Calculated properties

PBEsol predicts that the (010) surface of Li3SbO4 [P2/c] (12.2 Å film) has a surface energy σ of 2.04 J m-2.
PBEsol predicts that the (110) surface of MgZnTe2 [I-42d] (20.0 Å film) has a surface energy σ of 0.35 J m-2.
r2SCAN gives the (100) surface plane of GaTaO4 [C2/m] (thickness t = 18.0 Å) a surface energy σ of 1.93 J m-2.
r2SCAN predicts that the (110) surface of MoMnFeAl [F-43m] (4.1 Å film) (remark: doubtful) has a surface energy σ of 2.07 J m-2.
PBEsol predicts that the (110) surface plane of TaPd [P4/nmm] (thickness t = 9.3 Å) has a surface energy σ of 2.35 J m-2.
SevenNet-0 (machine-learned potential) predicts that the (100) surface plane of YCuOSe [P4/nmm] (thickness t = 9.6 Å) has a surface energy σ of 0.79 J m-2.
MACE-MPA-0 (machine-learned potential) gives the (100) surface plane of Ir3Ni [I4/mmm] (thickness t = 5.6 Å) a surface energy σ of 2.60 J m-2.
PET-OMAD-S (machine-learned potential) gives the (110) surface plane of V9Mo2 [C2/m] (thickness t = 4.0 Å) a surface energy σ of 2.81 J m-2.